Calculations on the point defect Bi$_\text{Si}$ in orthorhombic NiSi (space group Pnma) with RPBE on r2SCAN geometries (remark: not checked against measurements) yield a defect formation energy of dissolved Bi, chemical potentials fixed by bulk Bi and bulk Si of 2.77 eV.